Computed values

Within r²SCAN, tetragonal AuPd6Co (P4/mmm) is found to have a states at the Fermi level per eV per atom of its element (Co 3d) of 1.06, a states at the Fermi level per eV per atom of its element (Pd 4d) of 0.95 and a states at the Fermi level per eV per atom of its element (Au 5d) of 0.23.
monoclinic TmLaNa2Te4 (P2/m) was studied in r2SCAN+rVV10, where its volume equals 32.2 Å³ per atom.
hexagonal Al3RhGd3Ge2 (P-62m) was studied in r²SCAN, where its magnetic moment equals 2.41 μB per atom.
Within r²SCAN, Ca3P4O13 (C2/c) is found to have a calculated least direct gap of 6.14 eV.
Within r²SCAN, cubic SnGaZn (F-43m) is found to have a unscreened plasma energy of free electrons of 9.54 eV, a lowest plasmon of 13.22 eV, a plasmonic quality −ε1/ε2 at 633 nm of 1.8, a sunlight absorbed by an opaque piece of 15 %, a daylight through a 10 nm film of 18 % and a mean interband ε2 from 800 to 2500 nm of 44.
Within r²SCAN, tetragonal Ag3Cu5 (P4/mmm) is found to have a permittivity at 633 nm (ε1) of -13 and a permittivity at 633 nm (ε2) of 5.8.
monoclinic PaLiK2O4 (P2/m) was studied in r²SCAN, where its formation energy equals -2.71 eV per atom.
Within r2SCAN+U, Li4MgNi3O8 (P2/c) is found to have a volume of 8.3 Å³ per atom.
orthorhombic ZnCO3 (Pnma) was studied in r²SCAN, where its elastic constant (C44) equals 62.1 GPa, its elastic constant (C55) equals 47.0 GPa and its elastic constant (C66) equals 39.3 GPa.
rhombohedral FrIF6 (R-3) was studied in r²SCAN, where its mean Bader basin volume (Fr) equals 40.8 Å³, its mean Bader basin volume (I) equals 11.9 Å³ and its mean Bader basin volume (F) equals 17.6 Å³.
monoclinic Ti4GeAs7 (Pm) was studied in r²SCAN, where its elastic constant (C46) equals -4.7 GPa.
tetragonal MnHf4 (I4/m) was studied in r²SCAN, where its colour CIELAB (L*) equals 77, its colour CIELAB (a*) equals 0.00, its colour CIELAB (b*) equals -1 and its colour CIELAB (C*) equals 1.
Within r2SCAN+U, monoclinic PuGaRb2Cl6 (P2_1/c) is found to have a quadrupole coupling size (Ga) of 2.58 MHz and a highest NQR line (Ga) of 1.38 MHz.
rhombohedral Pd6Ba2SiB (R-3m) was studied in r²SCAN, where its reflectance (450 nm) equals 43 %, its reflectance (550 nm) equals 50 %, its reflectance (633 nm) equals 49 % and its reflectance (650 nm) equals 48 %.
hexagonal AlHf4C2N (P6_3/mmc) was studied in r²SCAN, where its formation energy equals -1.16 eV per atom.
Within r2SCAN shifted to the HSE06 gap, tetragonal AgCs2F6 (I4/mmm) is found to have a refractive index at 589 nm (across c) of 1.66 and a refractive index at 589 nm (along c) of 1.60.